LDA gives orthorhombic TaNb$_2$Mn (space group Immm) an average volume per atom of 15.5 Å³/atom.
PBEsol gives tetragonal Hf$_2$GaBi$_3$ (space group P-4m2) an average volume per atom of 23.5 Å³/atom.
HSE06 gives monoclinic CsRbGe$_2$F$_6$ (space group Pm) a formation enthalpy of -2.54 eV/atom.
HSE06 gives baddeleyite TiO$_2$ (-1.5% equibiaxial strain in (001)) a calculated direct gap E$_g$,dir of 4.101 eV, a strain energy of 5.956 meV atom⁻¹ and an average of the two in-plane principal stresses (tension taken as positive) of -6.799 GPa. As measured, unstrained TiO2 (anatase, I41/amd) has a smallest direct gap of 3.5 eV.
HSE06 predicts that PtNiB₂ (space group #31) (on the lattice of CoNiB2) has a density of states within about 0.2 eV of the Fermi energy of 0.245 states/eV per atom.
LDA predicts that Ga2SSe2 (space group Imm2) (remark: doubtful: it includes the strain energy of another functional's geometry) has a formation enthalpy of -0.60 eV/atom.
rVV10 predicts that monoclinic CdMg$_3$S$_2$Te$_2$ (space group Pm) (-0.75% equibiaxial strain in (001)) has a calculated bandgap energy of 0.78 eV.
r²SCAN gives TaRuBi (space group F-43m) an average volume per atom of 20.6 Å³/atom.
PET-MAD-S 1.6+D3(BJ) (machine-learned potential) gives monoclinic Ca$_4$PAsI$_2$ (space group P2/m) a bulk modulus K of 35 GPa.
r²SCAN gives HfPt2Ga (space group P63/mmc) (-0.75% biaxial strain in the (11-20) plane) a cell parameter a of 4.255 Å, a cell parameter along the c axis of 8.542 Å, a mass density of 15.71 g cm⁻³, a mean nearest-neighbour (NN) spacing of 2.626 Å, a d$_{min}$(Hf–first shell) of 2.820 Å and a largest Hf–ligand distance in the first coordination shell of 3.273 Å.
HSE06 gives trigonal BaNaMg$_2$In$_2$ (space group P-3m1) a frequency of the lowest Γ-point optical mode (negative values denote imaginary frequencies) of 54.23 cm^-1.
MN12-SX gives orthorhombic Zn$_2$CdO$_3$ (space group Immm) a calculated bandgap energy of 1.81 eV.